WC run on NiCoAl2 (space group P4/mmm, No. 123) finished: formation energy = -0.6 eV per atom